Relaxed structures from a DFT study of HCO adsorbed on Ru(0001) precovered with 1.3 hfac per nm²

They can include metastable forms and reference structures, such as a clean host or a free molecule. Learned potentials proposed many of the starting structures, and made any amorphous part.

A slab (C11F12H3O5Ru100), relaxed in rev-vdW-DF2 with the first 50 atoms held:
131
Lattice="13.5531 0 0 -6.7765 11.7373 0 0 0 25" pbc="T T F"
Ru 0 1.565 6
Ru 2.711 1.565 6
Ru 5.421 1.565 6
Ru 8.132 1.565 6
Ru 10.842 1.565 6
Ru -1.355 3.912 6
Ru 1.355 3.912 6
Ru 4.066 3.912 6
Ru 6.777 3.912 6
Ru 9.487 3.912 6
Ru -2.711 6.26 6
Ru 0 6.26 6
Ru 2.711 6.26 6
Ru 5.421 6.26 6
Ru 8.132 6.26 6
Ru -4.066 8.607 6
Ru -1.355 8.607 6
Ru 1.355 8.607 6
Ru 4.066 8.607 6
Ru 6.776 8.607 6
Ru -5.421 10.955 6
Ru -2.711 10.955 6
Ru 0 10.955 6
Ru 2.711 10.955 6
Ru 5.421 10.955 6
Ru 1.355 0.782 8.138
Ru 4.066 0.782 8.138
Ru 6.777 0.782 8.138
Ru 9.487 0.782 8.138
Ru 12.198 0.782 8.138
Ru 0 3.13 8.138
Ru 2.711 3.13 8.138
Ru 5.421 3.13 8.138
Ru 8.132 3.13 8.138
Ru 10.843 3.13 8.138
Ru -1.355 5.477 8.138
Ru 1.355 5.477 8.138
Ru 4.066 5.477 8.138
Ru 6.777 5.477 8.138
Ru 9.487 5.477 8.138
Ru -2.711 7.825 8.138
Ru 0 7.825 8.138
Ru 2.711 7.825 8.138
Ru 5.421 7.825 8.138
Ru 8.132 7.825 8.138
Ru -4.066 10.172 8.138
Ru -1.355 10.172 8.138
Ru 1.355 10.172 8.138
Ru 4.066 10.172 8.138
Ru 6.777 10.172 8.138
Ru 5.411 1.562 10.244
Ru 10.838 1.547 10.281
Ru 0 1.557 10.277
Ru 2.704 1.566 10.266
Ru 8.133 1.574 10.272
Ru -1.346 3.913 10.28
Ru 1.365 3.912 10.28
Ru 4.065 3.915 10.276
Ru 6.776 3.906 10.269
Ru 9.479 3.917 10.283
Ru -2.694 6.266 10.263
Ru -0.003 6.258 10.27
Ru 2.712 6.259 10.296
Ru 5.428 6.252 10.261
Ru 8.117 6.259 10.276
Ru -4.07 8.605 10.273
Ru -1.35 8.618 10.255
Ru 1.359 8.601 10.287
Ru 4.084 8.605 10.285
Ru 6.772 8.604 10.261
Ru 5.423 10.948 10.269
Ru -5.418 10.954 10.28
Ru -2.717 10.952 10.262
Ru 0.011 10.954 10.272
Ru 2.716 10.965 10.294
Ru 1.355 0.775 12.334
Ru 4.03 0.763 12.316
Ru 12.216 0.784 12.333
Ru 0.013 3.062 12.325
Ru 2.711 3.115 12.336
Ru 10.897 3.088 12.307
Ru 4.035 5.47 12.33
Ru 9.562 5.51 12.329
Ru 2.721 7.82 12.329
Ru 8.113 7.836 12.332
Ru -4.059 10.175 12.334
Ru -1.36 10.208 12.322
Ru 1.333 10.158 12.327
Ru 6.819 10.183 12.324
Ru 6.737 0.752 12.38
Ru 9.484 0.822 12.367
Ru 5.362 3.114 12.39
Ru 8.19 3.174 12.444
Ru -1.352 5.395 12.449
Ru 1.341 5.445 12.363
Ru 6.819 5.46 12.352
Ru 5.421 7.84 12.435
Ru -2.721 7.89 12.378
Ru 0.015 7.887 12.42
Ru 4.075 10.183 12.367
O 8.67 1.853 14.078
O 7.257 4.28 14.09
O 0.045 5.617 14.062
O -2.768 5.668 14.082
C 4.939 8.516 14.245
C 7.441 1.252 14.331
C 6.124 3.513 14.336
C -2.652 7.034 14.33
C 6.234 2.063 14.434
C -0.031 6.974 14.358
O 4.282 9.589 14.401
C -1.326 7.635 14.454
H 5.411 1.579 14.963
F 4.789 5.398 15.021
F 8.604 7.221 15.024
H -1.308 8.585 14.992
F 2.27 7.143 15.053
F 1.768 11.016 15.094
H 5.221 7.978 15.178
C 7.573 0.175 15.401
C 5.222 4.151 15.39
C -3.657 7.495 15.385
C 0.971 7.33 15.452
F 4.119 3.409 15.637
F -3.581 8.828 15.612
F -0.364 11.227 15.578
F 0.86 8.61 15.853
F 0.791 6.538 16.533
F 7.903 0.718 16.596
F 5.883 4.311 16.558
F -3.448 6.866 16.562

A slab (C11F12H3O5Ru100), relaxed in rev-vdW-DF2 with the first 50 atoms held:
131
Lattice="13.5531 0 0 -6.7765 11.7373 0 0 0 25" pbc="T T F"
Ru 0 1.565 6
Ru 2.711 1.565 6
Ru 5.421 1.565 6
Ru 8.132 1.565 6
Ru 10.842 1.565 6
Ru -1.355 3.912 6
Ru 1.355 3.912 6
Ru 4.066 3.912 6
Ru 6.777 3.912 6
Ru 9.487 3.912 6
Ru -2.711 6.26 6
Ru 0 6.26 6
Ru 2.711 6.26 6
Ru 5.421 6.26 6
Ru 8.132 6.26 6
Ru -4.066 8.607 6
Ru -1.355 8.607 6
Ru 1.355 8.607 6
Ru 4.066 8.607 6
Ru 6.776 8.607 6
Ru -5.421 10.955 6
Ru -2.711 10.955 6
Ru 0 10.955 6
Ru 2.711 10.955 6
Ru 5.421 10.955 6
Ru 1.355 0.782 8.138
Ru 4.066 0.782 8.138
Ru 6.777 0.782 8.138
Ru 9.487 0.782 8.138
Ru 12.198 0.782 8.138
Ru 0 3.13 8.138
Ru 2.711 3.13 8.138
Ru 5.421 3.13 8.138
Ru 8.132 3.13 8.138
Ru 10.843 3.13 8.138
Ru -1.355 5.477 8.138
Ru 1.355 5.477 8.138
Ru 4.066 5.477 8.138
Ru 6.777 5.477 8.138
Ru 9.487 5.477 8.138
Ru -2.711 7.825 8.138
Ru 0 7.825 8.138
Ru 2.711 7.825 8.138
Ru 5.421 7.825 8.138
Ru 8.132 7.825 8.138
Ru -4.066 10.172 8.138
Ru -1.355 10.172 8.138
Ru 1.355 10.172 8.138
Ru 4.066 10.172 8.138
Ru 6.777 10.172 8.138
Ru 0.001 1.565 10.242
Ru 5.439 6.251 10.245
Ru 2.722 1.543 10.281
Ru 5.426 1.573 10.303
Ru 8.121 1.558 10.292
Ru 10.833 1.555 10.263
Ru -1.356 3.922 10.269
Ru 1.352 3.926 10.272
Ru 4.067 3.896 10.251
Ru 6.774 3.909 10.278
Ru 9.49 3.91 10.273
Ru -2.712 6.257 10.265
Ru -0.001 6.262 10.277
Ru 2.69 6.27 10.255
Ru 8.14 6.254 10.274
Ru -4.062 8.613 10.289
Ru -1.351 8.603 10.273
Ru 1.352 8.608 10.278
Ru 4.063 8.608 10.287
Ru 6.78 8.612 10.282
Ru -5.432 10.949 10.27
Ru -2.709 10.947 10.29
Ru 2.712 10.947 10.283
Ru 5.426 10.95 10.266
Ru 0.001 10.955 10.277
Ru 6.777 0.74 12.344
Ru 4.085 0.765 12.342
Ru 9.468 0.775 12.33
Ru -0.038 3.103 12.302
Ru 8.167 3.097 12.331
Ru 10.853 3.142 12.327
Ru 2.659 3.15 12.328
Ru 4.048 5.499 12.295
Ru 9.541 5.478 12.329
Ru -2.731 7.838 12.327
Ru 5.41 7.775 12.315
Ru 8.162 7.772 12.321
Ru 2.734 7.852 12.332
Ru -1.355 10.167 12.33
Ru 1.361 10.173 12.334
Ru 1.359 0.816 12.385
Ru 12.177 0.835 12.381
Ru -1.379 5.426 12.403
Ru 6.786 5.467 12.36
Ru -0.007 7.855 12.376
Ru -4.087 10.145 12.368
Ru 4.089 10.14 12.368
Ru 5.43 3.12 12.485
Ru 1.395 5.401 12.481
Ru 6.785 10.086 12.462
C -0.072 5.862 13.989
O 2.397 4.323 14.103
O -5.362 10.349 14.092
O 5.363 10.364 14.085
C 3.699 4.869 14.289
O 6.745 5.077 14.331
O -0.091 7.136 14.285
C -5.462 11.713 14.346
C 5.467 11.73 14.333
C 0.007 0.612 14.443
C 4.679 3.756 14.49
C 6.1 3.913 14.51
F 8.201 2.865 14.936
H -0.004 5.187 14.867
F 3.624 0.237 15.003
F 9.947 0.179 15.034
H 0.011 1.57 14.968
H 4.286 2.881 15.02
F 2.692 6.864 15.166
C 2.322 0.418 15.405
C 11.239 0.453 15.389
C 6.905 2.968 15.398
C 3.639 5.909 15.41
F 6.404 1.715 15.465
F 11.316 1.787 15.613
F 4.81 6.547 15.595
F 2.193 1.727 15.719
F -4.601 11.441 16.539
F 3.299 5.326 16.591
F 4.679 11.563 16.565
F 6.987 3.445 16.654

A slab (C11F12H3O5Ru100), relaxed in rev-vdW-DF2 with the first 50 atoms held:
131
Lattice="13.5531 0 0 -6.7765 11.7373 0 0 0 25" pbc="T T F"
Ru 0 1.565 6
Ru 2.711 1.565 6
Ru 5.421 1.565 6
Ru 8.132 1.565 6
Ru 10.842 1.565 6
Ru -1.355 3.912 6
Ru 1.355 3.912 6
Ru 4.066 3.912 6
Ru 6.777 3.912 6
Ru 9.487 3.912 6
Ru -2.711 6.26 6
Ru 0 6.26 6
Ru 2.711 6.26 6
Ru 5.421 6.26 6
Ru 8.132 6.26 6
Ru -4.066 8.607 6
Ru -1.355 8.607 6
Ru 1.355 8.607 6
Ru 4.066 8.607 6
Ru 6.776 8.607 6
Ru -5.421 10.955 6
Ru -2.711 10.955 6
Ru 0 10.955 6
Ru 2.711 10.955 6
Ru 5.421 10.955 6
Ru 1.355 0.782 8.138
Ru 4.066 0.782 8.138
Ru 6.777 0.782 8.138
Ru 9.487 0.782 8.138
Ru 12.198 0.782 8.138
Ru 0 3.13 8.138
Ru 2.711 3.13 8.138
Ru 5.421 3.13 8.138
Ru 8.132 3.13 8.138
Ru 10.843 3.13 8.138
Ru -1.355 5.477 8.138
Ru 1.355 5.477 8.138
Ru 4.066 5.477 8.138
Ru 6.777 5.477 8.138
Ru 9.487 5.477 8.138
Ru -2.711 7.825 8.138
Ru 0 7.825 8.138
Ru 2.711 7.825 8.138
Ru 5.421 7.825 8.138
Ru 8.132 7.825 8.138
Ru -4.066 10.172 8.138
Ru -1.355 10.172 8.138
Ru 1.355 10.172 8.138
Ru 4.066 10.172 8.138
Ru 6.777 10.172 8.138
Ru 5.417 1.561 10.247
Ru 10.846 1.539 10.285
Ru 0.001 1.564 10.269
Ru 2.701 1.569 10.268
Ru 8.132 1.569 10.272
Ru -1.342 3.917 10.263
Ru 1.372 3.922 10.253
Ru 4.069 3.917 10.274
Ru 6.774 3.906 10.265
Ru 9.472 3.923 10.293
Ru -2.697 6.268 10.265
Ru 0.005 6.255 10.269
Ru 2.708 6.261 10.289
Ru 5.424 6.26 10.28
Ru 8.123 6.26 10.283
Ru -4.069 8.604 10.271
Ru -1.35 8.622 10.255
Ru 1.361 8.598 10.285
Ru 4.074 8.608 10.29
Ru 6.772 8.609 10.287
Ru -5.425 10.948 10.274
Ru -2.712 10.949 10.261
Ru 5.418 10.939 10.279
Ru 0.01 10.955 10.266
Ru 2.716 10.952 10.28
Ru 1.391 0.756 12.323
Ru 4.032 0.762 12.315
Ru 2.719 3.111 12.33
Ru 10.858 3.111 12.286
Ru 4.036 5.485 12.334
Ru 9.565 5.511 12.334
Ru 2.748 7.842 12.342
Ru 5.43 7.81 12.337
Ru 8.11 7.844 12.337
Ru 1.363 10.149 12.333
Ru 6.788 10.15 12.335
Ru -4.058 10.175 12.332
Ru -1.362 10.211 12.322
Ru 4.057 10.163 12.336
Ru 6.746 0.746 12.391
Ru 12.209 0.746 12.379
Ru 9.465 0.804 12.36
Ru 0.012 3.042 12.405
Ru 5.357 3.113 12.389
Ru 8.198 3.162 12.442
Ru -1.348 5.419 12.432
Ru 1.336 5.436 12.363
Ru 6.811 5.459 12.354
Ru -2.715 7.883 12.381
Ru 0.02 7.882 12.412
O 8.685 1.855 14.083
O 7.263 4.274 14.076
O 0.049 5.622 14.066
O -2.755 5.656 14.087
C -0.455 2.428 14.236
C 7.453 1.258 14.342
C 6.129 3.512 14.333
C -2.643 7.024 14.335
O 12.474 1.341 14.419
C 6.243 2.064 14.438
C -0.026 6.98 14.356
C -1.322 7.634 14.459
H 5.423 1.58 14.973
F 4.807 5.408 15.013
F 8.614 7.202 15.025
H -1.309 8.584 14.996
H -0.213 3.023 15.147
F 2.273 7.134 15.063
F 1.809 11.062 15.172
C 7.585 0.201 15.433
C 5.23 4.162 15.385
C 0.978 7.34 15.449
C -3.652 7.482 15.386
F 4.122 3.423 15.629
F -3.579 8.815 15.613
F -0.34 11.228 15.592
F 0.874 8.626 15.834
F 0.778 6.564 16.541
F 7.867 0.776 16.627
F 5.889 4.314 16.554
F -3.439 6.854 16.564

A slab (C11F12H3O5Ru100), relaxed in rev-vdW-DF2 with the first 50 atoms held:
131
Lattice="13.5531 0 0 -6.7765 11.7373 0 0 0 25" pbc="T T F"
Ru 0 1.565 6
Ru 2.711 1.565 6
Ru 5.421 1.565 6
Ru 8.132 1.565 6
Ru 10.842 1.565 6
Ru -1.355 3.912 6
Ru 1.355 3.912 6
Ru 4.066 3.912 6
Ru 6.777 3.912 6
Ru 9.487 3.912 6
Ru -2.711 6.26 6
Ru 0 6.26 6
Ru 2.711 6.26 6
Ru 5.421 6.26 6
Ru 8.132 6.26 6
Ru -4.066 8.607 6
Ru -1.355 8.607 6
Ru 1.355 8.607 6
Ru 4.066 8.607 6
Ru 6.776 8.607 6
Ru -5.421 10.955 6
Ru -2.711 10.955 6
Ru 0 10.955 6
Ru 2.711 10.955 6
Ru 5.421 10.955 6
Ru 1.355 0.782 8.138
Ru 4.066 0.782 8.138
Ru 6.777 0.782 8.138
Ru 9.487 0.782 8.138
Ru 12.198 0.782 8.138
Ru 0 3.13 8.138
Ru 2.711 3.13 8.138
Ru 5.421 3.13 8.138
Ru 8.132 3.13 8.138
Ru 10.843 3.13 8.138
Ru -1.355 5.477 8.138
Ru 1.355 5.477 8.138
Ru 4.066 5.477 8.138
Ru 6.777 5.477 8.138
Ru 9.487 5.477 8.138
Ru -2.711 7.825 8.138
Ru 0 7.825 8.138
Ru 2.711 7.825 8.138
Ru 5.421 7.825 8.138
Ru 8.132 7.825 8.138
Ru -4.066 10.172 8.138
Ru -1.355 10.172 8.138
Ru 1.355 10.172 8.138
Ru 4.066 10.172 8.138
Ru 6.777 10.172 8.138
Ru 5.424 6.244 10.249
Ru -2.721 10.942 10.24
Ru 0.006 1.549 10.281
Ru 2.71 1.575 10.255
Ru 5.416 1.562 10.278
Ru 8.134 1.567 10.284
Ru 10.837 1.562 10.28
Ru -1.358 3.912 10.295
Ru 1.354 3.919 10.278
Ru 4.07 3.908 10.281
Ru 6.774 3.906 10.281
Ru 9.48 3.91 10.291
Ru 8.121 6.25 10.279
Ru -2.703 6.256 10.27
Ru -0.012 6.262 10.263
Ru 2.718 6.252 10.285
Ru -4.071 8.589 10.279
Ru -1.353 8.615 10.251
Ru 1.363 8.611 10.27
Ru 4.082 8.606 10.282
Ru 6.765 8.597 10.269
Ru -5.414 10.934 10.256
Ru 5.416 10.945 10.278
Ru 0 10.958 10.272
Ru 2.709 10.961 10.28
Ru 6.804 0.772 12.334
Ru 9.477 0.792 12.339
Ru 12.182 0.777 12.335
Ru 0.054 3.079 12.339
Ru 8.12 3.13 12.335
Ru 10.835 3.076 12.326
Ru 1.307 5.51 12.344
Ru 4.057 5.51 12.325
Ru 6.78 5.486 12.333
Ru 2.715 7.818 12.321
Ru 8.101 7.826 12.332
Ru -4.06 10.134 12.315
Ru -1.346 10.201 12.314
Ru 1.324 10.192 12.327
Ru 6.815 10.165 12.318
Ru 1.355 0.739 12.36
Ru 4.076 0.754 12.367
Ru 5.384 3.131 12.372
Ru 9.502 5.457 12.369
Ru -2.724 7.877 12.385
Ru 0.012 7.896 12.388
Ru 4.061 10.18 12.374
Ru 2.718 3.21 12.451
Ru -1.356 5.405 12.464
Ru 5.418 7.829 12.463
O 1.267 2.844 14.118
O 4.131 2.859 14.124
O -2.783 5.675 14.088
O 0.046 5.68 14.09
C -2.683 7.041 14.341
C -0.06 7.043 14.341
C 4.994 8.56 14.261
C 1.396 1.491 14.365
C 4.015 1.499 14.368
C -1.372 7.672 14.441
O 4.332 9.63 14.412
C 2.705 0.873 14.462
H -4.068 11.632 14.949
F 12.626 1.228 14.954
F 6.315 1.314 15.049
H -1.372 8.631 14.963
F 2.232 7.204 15.058
F 8.579 7.201 15.071
H 5.313 8.052 15.198
C 0.36 0.972 15.359
C 5.031 1.008 15.395
C -3.683 7.501 15.4
C 0.941 7.501 15.401
F -6.322 11.37 15.542
F -3.627 8.842 15.601
F 0.883 8.836 15.614
F -1.803 11.399 15.565
F 0.501 1.562 16.563
F 4.813 1.578 16.601
F -3.44 6.901 16.586
F 0.708 6.886 16.581
